Calculated properties

| Compound | Space group | System | Theory | Remark | Result |
|---|---|---|---|---|---|
| NH₃ adsorbed on the Al/Ir-terminated IrAl(110) surface | - | - | r²SCAN+rVV10//rev-vdW-DF2 | the same calculation in rev-vdW-DF2 missed its lab check | ΔE_ads (negative for stable adsorption) -1.10 eV |
| diamond cubic Si | - | Cᵢ–Cᵢ complex, charge -1, C2h symmetry, local vibrational mode: the 3rd highest of 5 | HSE06 at r²SCAN's lattice | - | harmonic frequency calculated in the 64-atom host supercell with one k-point 782 cm⁻¹ |
| aqueous Si(OH)₃-OSiH₃ + HF₂⁻ reaction (Si–O cleavage, SiO₂ cluster model) | - | 1 further explicit water, etchant at 1 mol/L, associative path | ωB97M-V/SMD//B3LYP-D4 | this method missed its lab check; the change with temperature is unreliable; with so few waters the separated reactants lie too high, so the etchant seems too reactive | activation free energy at 80 °C (largest rise from the reactants or any earlier minimum) 48.5 kJ/mol; log10 of the pseudo-first-order Eyring rate constant per bond in s⁻¹ at 80 °C and 1 mol/L etchant 5.7 |
| gas-phase reaction Se(NHtBu)2 → Se(NHtBu) + NHtBu | - | - | CCSD(T)//PBE0-D3(BJ) | not checked against measurements | bond dissociation enthalpy (BDE) at 298 K 209.6 kJ/mol |
| Cu | Fm3̄m, #225 | C–vacancy complex, C in 5-fold Cu coordination | r²SCAN+rVV10 on rescaled r²SCAN geometries | not checked against measurements | vacancy trapping energy of interstitial carbon neglecting zero-point energy (positive when trapping is favorable) 0.21 eV; trapping energy of interstitial carbon at the vacancy (positive if trapping is favourable, including r2SCAN zero-point energy) 0.24 eV |
| the gas-phase ion-pair formation e⁻ + InCl2(dmp) → InCl2⁻ + dmp⁺ (rearranged) + e⁻ | - | dmp: 3-dimethylaminopropyl | PBE0-D3(BJ)//ωB97X-D3(BJ) | not checked against measurements | thermodynamic energy threshold E_thr at 0 K 5.22 eV |
| W(CH₃C(CH₂)(CH₃)N) surface species on the (110) facet of W | - | - | rev-vdW-DF2 | - | net Bader charge of the adsorbate -1.09 e; ΔΦ (after minus before adsorption) at one adsorbate per 1.14 nm² -0.67 eV; harmonic ν_max of the adsorbate 3008 cm⁻¹ |
| O vacancy with 2 N in place of 2 O beside it near the interface of amorphous HfO₂ on amorphous InGaZn₄O₇ | - | a-InGaZn₄O₇ side of interface 1, d = 0.6 Å | HISS | one site in one model; one charge is only metastable; the glass itself may hold the carrier; the same calculation in HSE06 missed its lab check | -1/-2 CTL referenced to the VBM of amorphous InGaZn₄O₇ 3.63 eV |
| NH₃* + F* → NH₂* + HF* on Mo(321) predosed to 7.2 F per nm² | - | 1.11 nm² surface supercell | harmonic transition-state theory on r²SCAN+rVV10//rev-vdW-DF2 | the same calculation in rev-vdW-DF2 missed its lab check on clean surfaces' barriers | base-10 logarithm of the per-site forward rate constant in s⁻¹ at 200 °C and unit coverages -1.9; base-10 logarithm of the per-site forward rate constant in s⁻¹ at 300 °C and unit coverages 0.6; base-10 logarithm of the per-site forward rate constant in s⁻¹ at 400 °C and unit coverages 2.4 |
| gaseous [In(iPr)3]2 | - | - | PBE0-D3(BJ) | - | minimum In-C distance from the central atom to a ligand 2.197 angstrom; longest indium-carbon distance from centre to ligand 2.255 angstrom; q_IAO of the central In 0.78 e; central-atom In charge from Bader charge analysis 1.16 e; central atom–central atom distance 3.210 angstrom |
| reaction Ir(MeCp)(chd)* + O* → Ir(MeCp)* + cyclo[CH(O)CHCH2CH2CHCH]* on Ir(211) | - | chd: 1,3-cyclohexadiene | r²SCAN+rVV10//rev-vdW-DF2 | the same calculation in rev-vdW-DF2 missed its lab check; a much lower path may exist; only an estimate, as no saddle converged | E_act vs. separately adsorbed reactants 2.95 eV |
| a-Si₂N₂O slab carrying 1.7 NH₂, 3.4 OH and 3.4 NH per nm² of surface | - | etch step (*NH)2(*O)SiF + HF(g) → (*NH)(*O)SiF2 + *NH2 (HF breaking the Si-N back bond), cleaving the 1.71 Å bond of the Si initially bound to F, O, N and N at 1.59, 1.64, 1.69 and 1.71 Å, respectively, 1.18 nm² slab cell | r²SCAN+rVV10 | its edge-sharing tetrahedra may be unusually reactive; one patch of a glass that a learned potential made; one site of one small amorphous model; the surface is metastable, as it has a lower form | length of the newly formed Si–F bond in the product 1.58 angstrom; length of the newly formed N–H bond in the product 1.01 angstrom |
| amorphous phase of In-Ga-Zn-O with 2:1:1 cation stoichiometry | - | O atom (bonded to 1 In, 1 Ga and 2 Zn; 3.03 Å from the defect) at an O vacancy holding one H (charge -1; as H on metal; the missing O was bonded to 3 In and 1 Zn; nearest metals Zn at 1.8 Å, In at 2.2 Å, In at 2.7 Å, In at 2.8 Å and In at 3.4 Å) | r2SCAN | not checked against measurements; a learned potential made the glass; it may ionize in a larger cell; metals trap two of the electrons, and in HSE06 such forms are almost never as stable as charge +1; without the cell's charged background, about 0.2 eV higher per unit of positive charge; with the core hole its sign may differ | initial-state chemical shift of the O 1s binding energy from its mean in the defect-free film 0.07 eV; O 1s binding energy shift in the initial-state approximation, relative to the same atom without the defect 0.16 eV |
| S-for-Pd substitution in suspended single-layer penta-PdS₂ | - | - | HSE06 | a hybrid suits the metal reservoir poorly; not checked against measurements | formation energy when neutral (from α-S and fcc Pd) 2.63 eV; E_form of the neutral defect, S-rich 1.34 eV; E_form of the neutral defect, Pd-rich 3.27 eV |
| hcp Ru(0001) / L12 Al3Li(111) junction | - | ordered bottom → top, 4:1 lateral supercell, strained ≤2.3%, close-packed directions in parallel | PBEsol + Landauer transport | the same calculation in r2SCAN missed its lab check on sharp joins of pure metals; an idealized interface | resistance-area product 1.34 fΩ m²; mean electron reflectance for upward incidence from the lower Ru 72.2 %; mean reflection probability, electrons incident from upper Al₃Li 51.6 %; Landauer conductance divided by cross-sectional area 0.4621 ×10¹⁵ S/m² |
| H/O/TiN(111) with a full O layer on the next-layer N sites and an H:O ratio of 1:3, H sitting on O | - | inhibitor layer of bis(dimethylamino)dimethylsilane (bound by SiMe2(NMe2)2 + H* → SiC4H12N* + C2H7N), 1.62 nm² periodic slab, molecular surface concentration 0.6 nm⁻² | r²SCAN+rVV10 | sensitive to the site; some protons have moved; this layer may not form | vacuum level relative to the Fermi level, E_vac − EF 3.16 eV |